crystal, space group, system, functional, remark, result, experiment
Ni2PtFe(11-20) surface, "P-6m2, No. 187", 5.3 Å thick, DFT-PBE, -, total magnetic moment per atom 1.15 μB per atom, -
CuAl, R-3m, "(11-20) surface, 6.9 Å film", DFT-PBEsol, -, E_vac − E_F 4.44 eV, -
VInO3(001) surface, "Pnma, No. 62", 10.4 Å thick, DFT-PBEsol, -, γ_surf 0.91 J m⁻², -
ZnSiAsBi, "R3m, No. 160", -, PET-OMAD-S (machine-learned potential), -, frequency of the lowest Γ-point optical mode (negative values denote imaginary frequencies) 41.05 1/cm, -
AsSbSe2Te, "R3m, No. 160", "2D form, 1 layer thick", PBE+D3(BJ), -, cleavage energy E_cl 0.45 J m⁻², -
PtTiSe2Te2, -, "Bi incorporated on the Te sublattice (Bi_Te) (next to 3 Ti) in a sheet, on 1 of 8 sublattice sites", rev-vdW-DF2, doubtful, E_vac − E_F 5.00 eV, -
BaCu2PAs, I4mm, "(100) surface, 4.1 Å film", DFT-PBEsol, doubtful, DOS near E_F (about ±0.2 eV) 0.350 states/eV per atom, -
ScBiSeTe2, -, "neutral missing Te atom (V_Te) (next to 1 Bi and 2 Sc) in a sheet, periodic cell with 20 atoms", DFT-HSE06, doubtful, ionization energy 5.09 eV, -
ZnCdSeTe, "Cm, No. 8", "neutral Zn-on-Cd antisite defect (Zn_Cd), +2.25% biaxial epitaxial strain on (11-20) (ordered-phase indexing), 32-atom simulation cell, elemental phases as reference", DFT-PBE, -, E_f 0.06 eV, -
Ge2SSe, "Pmc2_1, No. 26", "2D form, 4-layer", GLLB-SC, doubtful, conduction-band effective mass 1.87 m0, -
Sn2GeSe6, "P-31m, No. 162", "2D form, 2-layer", PBEsol+D3, -, ionization energy 5.66 eV, -
α-PbO, "P4/nmm, No. 129", -, PBE+D3(BJ), -, lattice parameter along the a axis 4.034 Å; lattice constant c 4.994 Å; density 9.120 g/cm3; average nearest-neighbor distance 2.341 Å; average distance between Pb and its 4 nearest neighbours 2.341 Å, "a = 3.976, c = 5.023 Å (tetragonal), density 9.14 g/cm³ (litharge)"